Simulation summary

TaAs₂ (C2/m); PBE; Ta-site bond length averaged over the 11 nearest neighbours 2.873 Å
Ni₂BaPAs (P4mm), ferromagnetic configuration; WC; net magnetization 0.1 μ_B/atom
MnTiZn₂O₆ (P4/mmm); LDA (remark: not the ground state); ΔHf -1.8 eV per atom
Nd₂O₂Se (P-3m1), (0001) biaxial strain, ε = -2%; PBEsol; near-EF spin polarization 100 %; highest spin moment of any atom 3.010 μ_B